Computed values

Within r2SCAN+D3(BJ), Bi₄Au₃AgO₈ (space group No. 166) (remark: doubtful: it includes the strain energy of another functional's geometry) is found to have a formation enthalpy of -0.80 eV atom⁻¹. BrI (space group No. 63) (-2% biaxial strain in the (001) plane) was studied in revPBE0, where its calculated E_gap equals 2.99 eV. Within rVV10, C₅RuSe₅ (space group No. 15) (at 2 GPa) is found to have an average electron effective mass of 3.89 m_e. Within rev-vdW-DF2, W₂TaS₄Se₂ (space group No. 156) is found to have a V/N of 19.8 Å³ per atom.